Crystal & System & Functional & Remark & Binding energy per atom against free atoms (positive if bound) [eV] \\
\hline
Mo_2 cluster on α-cristobalite SiO$_2$(101) (2.4 OSiMe3/nm², 2.4 OH/nm²) & lowest-energy structure found, unreacted with the surface & HSE06+D3(BJ)//r2SCAN+rVV10 & the same calculation in r2SCAN+rVV10 missed its lab check; may include a change of the surface itself; an atom lies within the surface; rests on an intact structure that is metastable against reacting with the surface & 1.76 \\